HSE06 predicts that ordered CdS0.5Se0.5 (space group I4_1/amd) has a volume of 21.6 Å³ per atom.

r2SCAN predicts that As4Ga3In2N (space group R3m) (biaxial ε∥ = +3%, (0001) plane) has a volume of 23.3 Å³ per atom.

TM predicts that full-Heusler Co2FeGe has a volume of 11.4 Å³ per atom.

SCAN gives ordered In0.25Ga0.5Al0.25Sb (space group R3m) a volume of 30.4 Å³ per atom.

LDA predicts that In2Ga2BAs5 (space group I-4m2) (+1.5% uniaxial strain along [110]) has a volume of 22.4 Å³ per atom.

rVV10 predicts that NbPt3S8 (space group P-3m1) has a volume of 20.0 Å³ per atom.

OFR2 gives RhCu4 (space group I4/m) a volume of 11.9 Å³ per atom.

PBEsol predicts that Ag2PdPt5 (space group Immm) (under uniaxial strain of +1.6% in the [001] direction) has a volume of 15.3 Å³ per atom.

HISS predicts that Zr2O (space group P-3m1) has a volume of 15.8 Å³ per atom.

BEEF-vdW predicts that double perovskite Ba2LuNbO6 has a volume of 15.2 Å³ per atom.

SevenNet-l3i5 (machine-learned potential) predicts that CuFe2Ni3 (space group P4/mmm) has a volume of 11.5 Å³ per atom.

PET-OMAD-S (machine-learned potential) predicts that Br2Cs2I2Mg (space group I4/mmm) has a volume of 38.8 Å³ per atom.

r2SCAN predicts that Co6CrMo2Zn3 (space group Cmmm) has a volume of 11.7 Å³ per atom.

r²SCAN+SOC gives Ca4ScSe6Y (space group C2/m) a volume of 24.4 Å³ per atom.

r²SCAN+D3(BJ)+SOC predicts that Mg2NbPd3 (space group P4/mmm) has a volume of 15.4 Å³ per atom.

PBEsol gives CuHgNaSe4Sn (space group I-4) (biaxial ε∥ = -1.2%, (110) plane) a volume of 26.6 Å³ per atom.